DFT results

r2SCAN gives monoclinic YZn2Si2 in No. 12 a formation energy of -0.4 eV/atom.
LDA gives triclinic V2TaWGe8 in No. 2 (remark: doubtful: it includes the strain energy of another functional's geometry) a formation energy of -0.2 eV/atom.